DFT results

Pd2AuAgSn4 in P-3m1, (11-20) surface, 10.4 Å film by GAM (remark: doubtful: it includes the strain energy of another functional's geometry) → surface formation energy 0.4 J m-2
Ti2Pt9Ge in P4/mmm, No. 123, Ni dopant on a Pt site (site 1 of 4), 1-in-18 replacement by r²SCAN → substitution energy E_sub 0.1 eV
Hf2Zr7 in P-62m, (10-10) surface, 14.9 Å film by r²SCAN → average DOS within approximately ±0.2 eV of the Fermi level 1.263 states/eV per atom
HgZnSeTe(100) slab in Pmn21, No. 31, 4.3 Å thin film by r²SCAN+SOC → ionization potential 5.6 eV